[vdW-DF3-opt1] orthorhombic Au₂SnBi(100) (space group #59), thickness t = 6.6 Å (remark: doubtful: it includes the strain energy of another functional's geometry): E_surf = 0.76 J m⁻²